Simulation summary

Within r2SCAN, Hf9Re4Co (space group P63/mmc) is found to have a formation energy of -0.35 eV/atom.
Within r2SCAN, Hf₄Ta₂InPbB₈ (space group No. 156) is found to have a formation energy of -0.68 eV/atom.
Ta₅Ni₂₁Pt₅Te₁₀ (space group No. 82) was studied in r2SCAN, where its formation energy equals -0.33 eV/atom.
Within r2SCAN+rVV10, Y4C4Te (space group P-1) is found to have a formation energy of -0.66 eV/atom.
Measurements on TiOCl (Pmmn) find a formation enthalpy of -180 kcal/mol (298 K). Within HSE06, FeOCl-type TiOCl is found to have a formation energy of -2.62 eV/atom.
Within r2SCAN+rVV10, CsK₄NaIn₂NHS₅ (space group No. 1) is found to have a formation energy of -1.04 eV/atom.
Li2NbNi5Sb2 (space group I4/mmm) was studied in r2SCAN, where its formation energy equals -0.33 eV/atom.
TiTaVCo₃Sn₂Bi (space group No. 8) was studied in r2SCAN, where its formation energy equals -0.18 eV/atom.
Li₂Si₆O₁₃ (space group No. 2) was studied in r2SCAN, where its formation energy equals -2.92 eV/atom.
Within r2SCAN+rVV10, Li₂Ge(OH)₆ (space group No. 147) is found to have a formation energy of -1.51 eV/atom.
InHf₂₉N₄₀ (space group No. 12) was studied in r2SCAN, where its formation energy equals -1.78 eV/atom.
Hf₃AuGa (space group No. 31) was studied in r2SCAN, where its formation energy equals -0.45 eV/atom.